Calculated properties

RPBE + harmonic transition-state theory on rescaled rev-vdW-DF2 geometries and vibrations run on inward migration of H at the NiAl(100) surface with Al termination, at 10.6 H nm⁻² (7 in the cell), for the most weakly bound adatom with the others left on the surface: lowest-energy surface site → lowest-energy site down to 2.15 Å, tunneling ignored (remark: not checked against measurements) finished: log₁₀ k (T = 200 °C, k in s⁻¹) = 5.4, log₁₀ k (T = 300 °C, k in s⁻¹) = 6.7, log₁₀ k (T = 400 °C, k in s⁻¹) = 7.6
RPBE + harmonic transition-state theory on rescaled rev-vdW-DF2 geometries and vibrations run on inward diffusion of S at the Ru(10-11) surface, 1.5 S atoms/nm², from its most stable site on the surface to that 2.15 to 4.3 Å deep (remark: not checked against measurements; the saddle leads to a state with a displaced host atom) finished: log₁₀ k (T = 200 °C, k in s⁻¹) = -48.5, log₁₀ k (T = 300 °C, k in s⁻¹) = -37.8, log₁₀ k (T = 400 °C, k in s⁻¹) = -30.3